DFT results

Ta in Im-3m, under a constant hydrostatic tension of 2 GPa, in tension along [111], other stresses relaxed, stress and strain counted from the hydrostatic state by r2SCAN => true tensile stress at 1% strain 1.93 GPa, true tensile stress at 2.5% strain 4.88 GPa, true tensile stress at 5% strain 9.18 GPa, true tensile stress at 7.5% strain 11.7 GPa, true tensile stress at 8.8% strain 12.0 GPa
titanium mononitride in Fm-3m, No. 225, under [111] uniaxial tensile stress by PBEsol => true tensile stress at 1% strain 4.42 GPa, true tensile stress at 2.5% strain 10.9 GPa, true tensile stress at 5% strain 21.4 GPa, true tensile stress at 7.5% strain 31.4 GPa, true tensile stress at 10% strain 41.2 GPa, true tensile stress at 12.5% strain 50.3 GPa